Formula & Case & Theory & Remark & QCC C_Q for Zn-67 [MHz] \\
\hline
low-density amorphous InGaZnO$_4$ (4.75 g/cm³) & Zn atom (bonded to 4 O at 1.87 to 2.10 Å), non-defective cell, melt-quench realization 2 & r²SCAN with semicore states & such values missed their lab check; a learned potential made the glass & 18.6 \\